Crystal; Space group; Theory; Result
Ca3LaSe4; Cmmm; DFT-PBEsol; mean density of states in a window of roughly ±0.2 eV centred on E_F 0.263 states/eV per atom
Mg3YTe4; Cmmm; DFT-PBEsol; "mean density of states in a window of roughly ±0.2 eV centred on E_F 0.361 states/eV per atom; isotropic shear modulus μ (Hill approximation) 21.75 GPa; Hill-averaged Young's modulus 56.85 GPa; VRH Poisson's ratio 0.307; longitudinal acoustic velocity (polycrystalline average) 3.877 km/s; transverse sound velocity v_t of the polycrystalline aggregate 2.046 km/s"